PBEsol ΔSCF on r2SCAN geometries run on ordered Hf0.5Zr0.5O2 (Pc, No. 7), Ta_Hf–Sr_Hf complex, polar orthorhombic phase, Hf and Zr in alternate (001) planes, charge -1, atom: Sr with 8 O at 2.26 to 3.08 Å, part of the defect (remark: such values missed their lab check, which had only other elements) finished: Sr 3d core-level shift with respect to Sr_Hf in the -2 charge state = 0.21 eV